Relaxed structures from a DFT study of the gas-phase reaction Ru(acac)2(CO) + C6H5OH → RuH(OC6H5)(acac)2(CO); second reactant: a molecular model of a phenolic hydroxyl, surface modeled: an oxidised carbon mask, or a resist, acac: acetylacetonate

They can include metastable forms and fragments. Learned potentials proposed many of the starting structures.

A free molecule (17 C, 20 H, 6 O and 1 Ru atoms, triplet), relaxed in ωB97X-D3(BJ):
44
pbc="F F F"
Ru 0.721 0.166 -1.258
C -1.119 4.648 0.996
H -0.754 4.653 2.032
H -2.153 5.025 0.96
H -0.501 5.327 0.385
C -1.042 3.24 0.427
O -0.543 2.336 1.088
C -1.582 3.082 -0.927
H -2.014 3.972 -1.39
C -1.59 1.935 -1.666
C -2.171 1.899 -3.056
H -2.581 2.87 -3.365
H -2.963 1.135 -3.097
H -1.387 1.589 -3.765
O -1.137 0.762 -1.255
C 4.322 -2.167 -1.071
H 4.758 -1.6 -0.234
H 4.8 -1.806 -1.994
H 4.535 -3.236 -0.941
C 2.843 -1.874 -1.138
O 2.574 -0.632 -1.296
C 1.929 -2.928 -1.037
H 2.341 -3.929 -0.913
C 0.522 -2.815 -1.13
C -0.323 -4.066 -1.066
H -0.925 -4.137 -1.984
H -1.024 -3.976 -0.222
H 0.277 -4.978 -0.949
O -0.122 -1.739 -1.269
C 1.465 1.87 -1.328
O 1.95 2.901 -1.41
H 0.776 0.264 -2.821
O 0.952 -0.232 0.947
C 0.096 -0.417 1.849
C 0.538 -0.549 3.225
H 1.61 -0.454 3.415
C -0.371 -0.776 4.231
H -0.036 -0.871 5.267
C -1.748 -0.886 3.928
H -2.464 -1.067 4.734
C -2.208 -0.763 2.601
H -3.277 -0.846 2.391
C -1.324 -0.526 1.57
H -1.648 -0.403 0.537

The reactants' complex (17 C, 20 H, 6 O and 1 Ru atoms, singlet), relaxed in ωB97X-D3(BJ):
44
pbc="F F F"
Ru 0.317 1.111 -0.353
C 3.465 -1.559 0.907
H 4.167 -0.771 1.219
H 4.009 -2.356 0.385
H 3.01 -1.976 1.819
C 2.375 -0.948 0.058
O 1.815 0.071 0.574
C 2.055 -1.548 -1.173
H 2.646 -2.419 -1.458
C 0.998 -1.196 -2.036
C 0.731 -2.055 -3.25
H -0.222 -2.586 -3.098
H 1.525 -2.793 -3.428
H 0.613 -1.411 -4.134
O 0.196 -0.224 -1.893
C -3.111 3.511 -1.395
H -2.795 3.756 -2.421
H -3.568 4.394 -0.931
H -3.861 2.708 -1.469
C -1.918 2.996 -0.623
O -1.359 1.982 -1.132
C -1.54 3.656 0.569
H -2.126 4.533 0.846
C -0.542 3.258 1.472
C -0.345 4.045 2.747
H -1.073 4.86 2.858
H 0.674 4.463 2.752
H -0.421 3.365 3.609
O 0.246 2.262 1.343
C 1.443 2.199 -1.251
O 2.166 2.895 -1.815
O -1.033 -0.15 0.965
H -0.687 0.177 1.81
C -0.888 -1.529 0.886
C -0.136 -2.234 1.822
H 0.349 -1.703 2.646
C 0.011 -3.615 1.673
H 0.604 -4.174 2.401
C -0.586 -4.275 0.598
H -0.465 -5.355 0.482
C -1.344 -3.55 -0.325
H -1.819 -4.063 -1.166
C -1.502 -2.172 -0.187
H -2.074 -1.58 -0.904
